Calculated properties

When the gas-phase reaction Hf(CH3O)3Cp + Si(OH)2(OSiH3)2 → Hf(OSi(OH)(OSiH3)2)(CH3O)3 + CpH (second reactant: a molecular model of a geminal silanol; surface modeled: silica) is calculated with ωB97M-V//ωB97X-D3(BJ) (remark: not checked against measurements), the activation enthalpy ΔH‡ at 298 K for the singlet pathway from isolated reactants is 16.8 kJ mol⁻¹.

When the gas-phase ligand exchange Ni(tmeda)Cl2 + Si2H6 → NiH(tmeda)Cl + SiH3SiH2Cl (tmeda: tetramethylethylenediamine) is calculated with PBE0-D3(BJ)//ωB97X-D3(BJ) (remark: not checked against measurements; the saddle lies below the separated products), the enthalpic barrier at 298 K from infinitely separated reactants along the triplet reaction path is 69.4 kJ mol⁻¹.

When the gas-phase reaction TeMe2 + H2O → TeMe(OH) + CH4 is calculated with ωB97M(2)//PBE0-D3(BJ) (remark: not checked against measurements; the barrier from the reactants' complex may be much higher), the Δ‡H (one step, 298 K, from separated reactants) is 258.8 kJ mol⁻¹.

When the gas-phase reaction RuO4 + SiF(OH)(OSiH3)2 → RuO3(OSiF(OSiH3)2)(OH) (second reactant: a molecular model of a silanol beside a fluoride; surface modeled: silica) is calculated with r2SCAN-D4//ωB97X-D3(BJ) (remark: not checked against measurements), the activation enthalpy ΔH‡ at 298 K for the singlet pathway from isolated reactants is 95.3 kJ mol⁻¹.